When FeRhGe (P4/nmm) is calculated with r²SCAN, the total magnetic moment per atom is 0.00 μB/atom. When B2NiRh2 (C2/c, #15) is calculated with r²SCAN, the principal component of the electric field gradient at the boron site is 0.58 ×10²¹ V/m², the boron electric field gradient (EFG) asymmetry parameter is 0.57, the size of the B NMR quadrupolar coupling C_Q is 0.565 MHz and the highest B NQR frequency is 0.297 MHz. We ran r²SCAN on AsCoZr2 (Amm2, #38) and found that its density of states at the Fermi energy is 0.45 per eV per atom. We ran r²SCAN on aluminum orthophosphate (I-4, #82) and found that its conduction-band density-of-states effective mass is 0.56 m0, its effective conduction band density of states (300 K) is 1.1e+19 cm⁻³, its splitting between the lowest and second-lowest conduction bands is 3.13 eV, its effective mass of a hole (m*_h) is 5.9 m0, its m_h* (DOS) is 8.8 m0 and its effective density of states at the valence band edge at room temperature is 6.6e+20 cm⁻³. When Ba4Ga3Rh (Pmm2, #25) is calculated with r²SCAN, the Re ε_r at 633 nm wavelength is 1.1 and the imaginary part of the relative permittivity at 633 nm is 15. We ran r2SCAN+rVV10 on PSiSn (Cmcm, #63) and found that its Sn-5s N(E_F) per eV per Sn atom is 0.048, its Sn-5p N(E_F) per eV per Sn atom is 0.21, its Si-3p N(E_F) per eV per Si atom is 0.10 and its P-3p N(E_F) per eV per P atom is 0.031. When CTa4Te5 (C2/m, #12) is calculated with r²SCAN, the heat of formation is -0.44 eV/atom. We ran r²SCAN on TiCo6Zn5 (P2/m) and found that its density of states at the Fermi energy is 0.44 per eV per atom. When Br8Fe2Tc (C2/m, #12) is calculated with r2SCAN+U+rVV10, the conduction-band density-of-states effective mass is 7.6 m0, the effective conduction band density of states (300 K) is 5.3e+20 cm⁻³, the energy separation to the next conduction band of the same spin is 0.01 eV, the effective mass of a hole (m*_h) is 9.2 m0, the m_h* (DOS) is 9.5 m0 and the effective density of states at the valence band edge at room temperature is 7.4e+20 cm⁻³. When ordered Ba0.8Ca0.2H2 (R-3m, #166) is calculated with r2SCAN shifted to the HSE06 gap, the zero-frequency electronic refractive index is 1.83, the optical dielectric constant is 3.34, the refractive index n (λ = 589 nm) is 1.90, the optical birefringence (λ → ∞) is 0.005, the refractive-index anisotropy at 589 nm is 0.006 and the E_onset (direct absorption, α = 1/μm) is 3.17 eV. We ran r²SCAN on GeNi2Zn2 (P-3m1, #164) and found that its heat of formation is -0.22 eV/atom. We ran r2SCAN+rVV10 on InGa3As4 (P-43m) and found that its principal component of the electric field gradient at the indium site is 0.00 ×10²¹ V/m², its principal component of the electric field gradient at the gallium site is -1.23 ×10²¹ V/m², its gallium electric field gradient (EFG) asymmetry parameter is 0.00, its size of the Ga NMR quadrupolar coupling C_Q is 5.10 MHz, its highest Ga NQR frequency is 2.55 MHz and its principal component of the electric field gradient at the arsenic site is -3.17 ×10²¹ V/m².